Calculated properties

At the r2SCAN+rVV10 level, trigonal lanthanum oxide (0001) with a cubic platinum(110) overlayer, coincidence cell 3 shows a shortest interatomic distance across the interface of 2.07 angstrom and an interfacial dipole energy of 1.53 eV.

At the r²SCAN level, a film of titanium on cadmium sulfide (000-1) shows an areal energy density of the interface of -2.77 J/m2.